monoclinic Sr4Ca4SnGe3 (No. 6)
functional: RPBE+D3
remark: doubtful: it includes the strain energy of another functional's geometry
alloy formation enthalpy from the Pnma parent compounds SrCaSn and SrCaGe: 5.289 meV per atom

monoclinic Sr4Ca4Sn3Ge (No. 6)
functional: PBEsol
alloy formation enthalpy from the Pnma parent compounds SrCaSn and SrCaGe: 4.811 meV per atom